Calculated properties

yttrium aluminum nitride YAlN2 (space group C2/m, #12) / PBEsol / average Y-site bond length (4 nearest neighbors) 2.277 Å
YGaAl6N8 (space group Pm) / PBEsol / average Y-site bond length (4 nearest neighbors) 2.150 Å
indium gallium yttrium nitride In4GaYN6 (space group Cm, #8) / r2SCAN / average Y-site bond length (4 nearest neighbors) 2.244 Å
indium yttrium aluminum nitride In2Y3Al3N8 (space group Pm, #6) / PBE / average Y-site bond length (4 nearest neighbors) 2.269 Å